| formula | symmetry | system | theory | result |
|---|---|---|---|---|
| tetragonal Si₂CSn | I4̄2d | - | DFT (LDA) | cell volume per atom 16.2 Å^3/atom |
| monoclinic Cr₂F₅ (chromium(II,III) fluoride) | C2/c | neutral Cr vacancy (V_Cr) (4-fold site), 28-atom cell | DFT (r2SCAN) | average outward displacement of the defect's nearest neighbors 0.329 Å; max. displacement of host atoms 0.910 Å |
| NiCu3 | C2/m | (010) surface, 6.3 Å film | DFT-PBEsol | WF 4.57 eV |
| tetragonal RuIr | P4/mmm | neutral Ru vacancy (V_Ru), 32-atom cell | DFT-PBE | average outward displacement of the defect's nearest neighbors -0.011 Å; max. displacement of host atoms 0.017 Å |
| Rb4PCl | Pmn21 | - | PET-OMat-S (machine-learned potential) | cell volume per atom 42.9 Å^3/atom |
| Cd2Hg3Se2Te3 | Cm | - | Stillinger-Weber (force field) | isotropic shear modulus μ (Hill approximation) 18.62 GPa; polycrystalline Young's modulus (Hill) 49.21 GPa; Poisson's ratio (Hill) 0.321; longitudinal sound speed in the polycrystalline material 3.123 km s⁻¹; transverse wave speed cT in a polycrystalline solid 1.603 km s⁻¹; Debye temperature derived from elastic moduli 169.6 K |
| trigonal In₂AlAsSb₂ (112̄0) | P3m1 | 4.5 Å film | PET-MAD-S 1.6+D3(BJ) (machine-learned potential) | surface energy per unit area 0.56 J m-2 |
| Ba₃GaN₃ | - | (0001) thin film, about 8 Å thick (on the ordered crystal's own axes), with Sc for the outermost Ga | DFT-PBEsol | ionization energy 2.42 eV |